Computed values

Calculations on SrCu3Ge4O12 (Im-3) with r2SCAN+U yield a formation enthalpy of -1.72 eV/atom.
With HSE06+D3, we obtain for Hg4ZnTe5 (R3m) a magnetization M of 0.00 μ_B/atom.